Computed values

According to r2SCAN, regular network In-O bond near the interface of a-In3GaZn2O8 with an a-Al2O3 overlayer (1.7 Å into the amorphous In3GaZn2O8 from interface 1, total charge 0, reaction: In-O + H2 → In-H + H-O) (remark: one path at one site in one model; may include a change elsewhere in the stack; the end is hardly a minimum; not checked against measurements) has a FS energy referenced to the separated reactants, neutral site and gas-phase H2 of 1.38 eV.

According to HISS, O-vacancy defect near the interface of an amorphous HfO2 film on amorphous In2O3 (1.0 Å into the amorphous HfO2 from interface 1, total charge 0, reaction: the O vacancy + H2 → 2 H on its cations) (remark: one path at one site in one model; an end point may not be fully relaxed; may include a change elsewhere in the stack; not checked against measurements) has a FS energy referenced to the separated reactants, neutral site and gas-phase H2 of -0.56 eV.